DFT results

Formula  Symmetry  Method  Absorption of a small sphere in water (400 to 700 nm) [μm²/μm³]  Absorption of a small sphere in water (700 to 1350 nm) [μm²/μm³]
Mg$_2$Pd$_3$Zn$_3$  Pmmm  r²SCAN  29  2.0
ZnInAl  P21/m  r²SCAN  5.6  2.0
Y2RhSi3  P6/mmm  r²SCAN  15  6.4
Ni5CuGa4  P4/mmm  r²SCAN  26  6.4